| formula | symmetry | system | functional | remark | result |
|---|---|---|---|---|---|
| monoclinic ZrO₂ | P2₁/c | Sr at the Zr position, μ_tot(q = 0) = 0 μB, μ_tot(q = -1) = 1 μB, q = -1 in a metastable atomic configuration | DFT-HSE06 | one charge is never the lowest (negative U); the carrier changes its orbital on the way; one vibration describes it poorly; the host also self-traps holes; such barriers missed their lab check, and real ones can be far lower | classical capture barrier from the configuration-coordinate curves (hole capture at charge -1) 0.89 eV |
| monoclinic HfO₂ | P2₁/c | Sr–Li defect pair (Sr_Hf–Liᵢ), overall spin moment 0 μB when the defect charge is +1, 1 μB when it is 0 | DD-r²SCAN | one charge is never the lowest (negative U); the carrier changes its orbital on the way; one vibration describes it poorly; the host also self-traps holes; from an extrapolated curve; such barriers missed their lab check, and real ones can be far lower | classical capture barrier from the configuration-coordinate curves (hole capture at charge 0) 1.08 eV; Marcus capture barrier (hole capture at charge 0) 0.29 eV |
| 4H-SiC | - | vacancy–F defect pair (Va_Si–Fᵢ), Si(k) site, total magnetization 1 μ_B (q = -2) and 0 μ_B (q = -3) | DFT-HSE06 | such barriers missed their lab check, and real ones can be far lower | classical capture barrier from the configuration-coordinate curves (electron capture at charge -2) 0.03 eV; Marcus capture barrier (electron capture at charge -2) 0.02 eV |
| rhombohedral AlLaO₃ | R3̄c | Cu at the Al position, overall spin moment 1 μB when the defect charge is -1, 0 μB when it is -2 | DFT-HSE06 | such barriers missed their lab check, and real ones can be far lower | classical capture barrier from the configuration-coordinate curves (electron capture at charge -1) 0.00 eV; Marcus capture barrier (electron capture at charge -1) 0.00 eV; Marcus capture barrier (hole capture at charge -2) 2.01 eV |
| Si | - | Au–Mn defect pair (Au_Si–Mnᵢ), overall spin moment 4 μB when the defect charge is 0, 5 μB when it is -1 | HISS | from an extrapolated curve; such barriers missed their lab check, and real ones can be far lower | classical capture barrier from the configuration-coordinate curves (hole capture at charge -1) 1.83 eV |
| HfSiO₄ | I4₁/amd | vanadium at the Hf position, overall spin moment 2 μB when the defect charge is -1, 3 μB when it is -2 | DD-r²SCAN | from an extrapolated curve; such barriers missed their lab check, and real ones can be far lower | classical capture barrier from the configuration-coordinate curves (electron capture at charge -1) 0.44 eV |
| beta-Si₃N₄ | P6₃/m | vacancy–H defect pair (Va_N–Hᵢ), at the N site with 3 Si neighbors (average distance 1.74 Å), spin moment 1 μB in the -1 charge state and 0 μB in the -2 charge state, with the -2 charge state in a metastable structure | DFT-r2SCAN | one charge is never the lowest (negative U); such barriers missed their lab check, and real ones can be far lower | classical capture barrier from the configuration-coordinate curves (electron capture at charge -1) 0.06 eV; Marcus capture barrier (electron capture at charge -1) 0.06 eV; Marcus capture barrier (hole capture at charge -2) 1.33 eV |
| GaN | - | Cd–Cd defect pair (Cd_Ga–Cd_Ga), overall spin moment 1 μB when the defect charge is -1, 0 μB when it is -2 | DFT-r2SCAN | the pair isn't bound at some charges; such barriers missed their lab check, and real ones can be far lower | classical capture barrier from the configuration-coordinate curves (electron capture at charge -1) 0.74 eV; Marcus capture barrier (electron capture at charge -1) 1.02 eV; classical capture barrier from the configuration-coordinate curves (hole capture at charge -2) 0.58 eV; Marcus capture barrier (hole capture at charge -2) 0.40 eV |
| monoclinic Ga₂O₃ | - | vacancy–H defect pair (Va_Ga–Hᵢ), at the Ga site with 4 O neighbors (average distance 1.84 Å), spin moment 1 μB in the +1 charge state and 2 μB in the 0 charge state, with the +1 charge state in a metastable structure | DD-r²SCAN | may be a broken-symmetry spin state; one charge is never the lowest (negative U); the spin is unsure; the carrier's state changes on the way, so the curve is extrapolated; from an extrapolated curve; such barriers missed their lab check, and real ones can be far lower | classical capture barrier from the configuration-coordinate curves (electron capture at charge +1) 0.99 eV |
| rutile TiO2 | P42/mnm | Ga on Ti's site, net spin 2 μB at charge +1 and 1 μB at charge 0 | DFT-HSE06 | depends on the cell's size; from an extrapolated curve; such barriers missed their lab check, and real ones can be far lower | classical capture barrier from the configuration-coordinate curves (electron capture at charge +1) 0.79 eV; Marcus capture barrier (electron capture at charge +1) 0.68 eV |
| alpha-quartz SiO₂ | - | B–P defect pair (B_Si–P_Si), μ_tot(q = -1) = 1 μB, μ_tot(q = -2) = 0 μB, q = -1 in a metastable atomic configuration | DFT-r2SCAN | one charge is never the lowest (negative U); the pair isn't bound at some charges; one vibration describes it poorly; such barriers missed their lab check, and real ones can be far lower | classical capture barrier from the configuration-coordinate curves (electron capture at charge -1) 0.26 eV; Marcus capture barrier (electron capture at charge -1) 0.11 eV; Marcus capture barrier (hole capture at charge -2) 0.52 eV |
| hexagonal La₂O₃ | P3̄m1 | C at the O position, μ_tot(q = +6) = 0 μB, μ_tot(q = +5) = 1 μB, q = +5 in a metastable atomic configuration | DFT-r2SCAN | it has rearranged away from the named sites; one charge is never the lowest (negative U); an unsure charge correction; one vibration describes it poorly; the host also self-traps holes; such barriers missed their lab check, and real ones can be far lower | classical capture barrier from the configuration-coordinate curves (hole capture at charge +5) 0.86 eV; Marcus capture barrier (hole capture at charge +5) 0.39 eV |
| alpha-Al₂O₃ | - | C at the Al position, overall spin moment 1 μB when the defect charge is -2, 2 μB when it is -3 | DFT-r2SCAN | one charge is never the lowest (negative U); the spin is unsure; such barriers missed their lab check, and real ones can be far lower | classical capture barrier from the configuration-coordinate curves (electron capture at charge -2) 0.01 eV; Marcus capture barrier (electron capture at charge -2) 0.03 eV; Marcus capture barrier (hole capture at charge -3) 1.94 eV |
| bixbyite In2O3 | Ia-3 | F on O's site next to a vacancy of In, on the In site with 6 O neighbours at a mean 2.19 Å, net spin 2 μB at charge +2 and 1 μB at charge +1 | DD-r²SCAN | the same atoms are lower as another defect; the host also self-traps holes; from an extrapolated curve; such barriers missed their lab check, and real ones can be far lower | classical capture barrier from the configuration-coordinate curves (hole capture at charge +1) 0.00 eV |
| C-type Y₂O₃ | - | vacant Y site, 6-fold O-coordinated Y site, mean distance 2.28 Å, total magnetic moment 3 μB for q = +2 and 2 μB for q = +1 | HISS | the spin is unsure; from an extrapolated curve; such barriers missed their lab check, and real ones can be far lower | classical capture barrier from the configuration-coordinate curves (electron capture at charge +2) 2.35 eV |
| rutile SnO₂ | - | Fe at the Sn position, overall spin moment 4 μB when the defect charge is 0, 5 μB when it is -1 | HISS | from an extrapolated curve; such barriers missed their lab check, and real ones can be far lower | classical capture barrier from the configuration-coordinate curves (hole capture at charge -1) 0.01 eV |
| AlN | - | Ga–vacancy defect pair (Ga_Al–Va_Al), overall spin moment 3 μB when the defect charge is 0, 2 μB when it is -1 | DFT-r2SCAN | such barriers missed their lab check, and real ones can be far lower | classical capture barrier from the configuration-coordinate curves (hole capture at charge -1) 0.55 eV; Marcus capture barrier (hole capture at charge -1) 0.51 eV |
| zinc-blende ZnS | - | Ti at the Zn position, overall spin moment 0 μB when the defect charge is +2, 1 μB when it is +1 | DFT-HSE06 | such barriers missed their lab check, and real ones can be far lower | classical capture barrier from the configuration-coordinate curves (hole capture at charge +1) 0.01 eV; Marcus capture barrier (hole capture at charge +1) 0.01 eV |
| Ge | - | C–C defect pair (C_Ge–C_Ge), μ_tot(q = -2) = 0 μB, μ_tot(q = -3) = 1 μB, q = -2 in a metastable atomic configuration | DD-r²SCAN | a lower electronic state was found; the pair isn't bound at some charges; such barriers missed their lab check, and real ones can be far lower | classical capture barrier from the configuration-coordinate curves (electron capture at charge -2) 0.00 eV; Marcus capture barrier (electron capture at charge -2) 0.00 eV |
| cubic diamond (C) | - | S–H defect pair (S_C–Hᵢ), overall spin moment 1 μB when the defect charge is 0, 0 μB when it is -1 | DFT-HSE06 | such barriers missed their lab check, and real ones can be far lower | classical capture barrier from the configuration-coordinate curves (electron capture at charge 0) 0.04 eV; Marcus capture barrier (electron capture at charge 0) 0.04 eV |
| ZnGaInO₄ | P2/m | Hf–O defect pair (Hf_In–Oᵢ), ordered cation arrangement, at the In site with 6 O nearest neighbours, mean distance 2.19 Å, net magnetization 1 μB in charge state +2 and 0 μB in charge state +1 | DD-r²SCAN | such barriers missed their lab check, and real ones can be far lower | classical capture barrier from the configuration-coordinate curves (electron capture at charge +2) 0.31 eV; Marcus capture barrier (electron capture at charge +2) 0.41 eV; classical capture barrier from the configuration-coordinate curves (hole capture at charge +1) 0.02 eV; Marcus capture barrier (hole capture at charge +1) 0.03 eV |
| ordered Hf₀.₅Zr₀.₅O₂ | Pc | oxygen–zirconium divacancy (Va_O–Va_Zr), 2Hf+1Zr-coordinated O site (mean 2.11 Å), net spin polarization 1 μB in the +1 charge state and 0 μB in the 0 charge state, 0 state taken in its metastable configuration | DD-r²SCAN | such barriers missed their lab check, and real ones can be far lower | classical capture barrier from the configuration-coordinate curves (electron capture at charge +1) 1.47 eV; Marcus capture barrier (electron capture at charge +1) 1.24 eV |
| tetragonal TiSrO₃ | - | Hg at the Ti position, μ_tot(q = +1) = 1 μB, μ_tot(q = 0) = 0 μB, q = +1 in a metastable atomic configuration | DD-r²SCAN | one charge is never the lowest (negative U); depends on the cell's size; may include a distortion of the host itself; such barriers missed their lab check, and real ones can be far lower | classical capture barrier from the configuration-coordinate curves (electron capture at charge +1) 0.48 eV; Marcus capture barrier (electron capture at charge +1) 0.49 eV; Marcus capture barrier (hole capture at charge 0) 0.02 eV |